crystal; symmetry; theory; mean electron mass [m_e]
LuGeNO2; Imma; HSE06; 0.73